C2 Ti1 V2 (Immm, #71), (010) surface, film 8.0 angstroms in thickness / HISS / density of states N(E) averaged over approximately EF ± 0.2 eV: 0.374 states/eV per atom
Ba1 Sr3 Zn2 (C2/m, #12) / DFT (PBEsol) / density of states N(E) averaged over approximately EF ± 0.4 eV: 1.248 states/eV per atom / shear modulus (VRH average): 6.59 GPa / E_VRH: 17.25 GPa / ν_VRH: 0.310 / polycrystalline longitudinal sound velocity: 2.539 km s⁻¹ / S-wave velocity of the polycrystalline material: 1.333 km s⁻¹
SnSi15 (P3m1), neutral Si vacancy (site 11 of 15), 64-atom cell / GFN1-xTB (tight binding) / density of states N(E) averaged over approximately EF ± 0.4 eV: 0.159 states/eV per atom
Al7P3As4 (R3m), neutral As vacancy (site 4 of 4), 42-atom cell / r2SCAN meta-GGA / average outward breathing displacement of the defect's nearest neighbours: -0.266 Å / maximum change in position of a host atom: 0.400 Å
Mo1 Ta1 W2, thin (010)-oriented layer, slab thickness of about 11 Å, indexed in the ordered cell, Mo atoms nearest the surface replaced with Ti / r2SCAN meta-GGA / calculated bandgap energy: 0.00 eV
Al3 In1 P2 Sb2 (P3m1, #156), v_Al⁰ defect (next to 4 Sb), 32 atoms per supercell, pure elements as reference / SCAN (remark: doubtful: it includes the strain energy of another functional's geometry) / defect formation enthalpy ΔHf: 2.38 eV
Be1 Mg5 Ni1 O8 (Immm, #71) / r2SCAN meta-GGA / average volume per atom: 9.1 Å³/atom
La1 Mg2 Si2 (I4/mmm, #139), v_Mg⁰ defect, 25 atoms per supercell, pure elements as reference / HSE06 hybrid DFT (remark: doubtful: it includes the strain energy of another functional's geometry) / defect formation enthalpy ΔHf: 1.50 eV
Pt1 S6 Sn2, v_Sn⁰ defect in a sheet, 27 atoms per supercell, pure elements as reference / r2SCAN meta-GGA / defect formation enthalpy ΔHf: 5.15 eV
Mo1 Ta3 W1 (C2/m, #12), (001) surface, film 11.1 angstroms in thickness / DFT (PBEsol) / density of states N(E) averaged over approximately EF ± 0.2 eV: 0.871 states/eV per atom
η-Ti₃N₂, (11-20) surface, film 8.9 angstroms in thickness / r2SCAN meta-GGA / density of states N(E) averaged over approximately EF ± 0.2 eV: 0.556 states/eV per atom
Ag1 Rb2 S4 Ta1 (Fddd, #70), (010) surface, film 16.9 angstroms in thickness / TM (remark: doubtful: it includes the strain energy of another functional's geometry) / surface energy γ: 0.25 J/m2
Au5 Ni3 (Cmmm, #65), Cd_Au defect (site 1 of 3), 1/20 substitution / r2SCAN meta-GGA / density of states N(E) averaged over approximately EF ± 0.4 eV: 0.909 states/eV per atom / electron spin polarization in an energy window around EF: -57.51 % / M_tot per cell: 5.402 μB / largest atomic spin magnetic moment: 0.768 μB
Cr6 Ga1 Ge1 (Pm-3, #200) / optB86b-vdW / density of states N(E) averaged over approximately EF ± 0.4 eV: 0.735 states/eV per atom
AlSeO4F (P-1), neutral Al-on-Se antisite, 28-atom cell / HISS / calculated widest band gap in the vicinity of the Fermi level: 2.384 eV / calculated gap between the highest occupied and lowest unoccupied levels: 1.984 eV / M_tot per cell: 3 μB / largest atomic spin magnetic moment: 0.763 μB
Al3 Sc2 Zn1 (Pmm2, #25), v_Zn⁰ defect, 36-atom supercell / r2SCAN+rVV10 / density of states N(E) averaged over approximately EF ± 0.4 eV: 0.507 states/eV per atom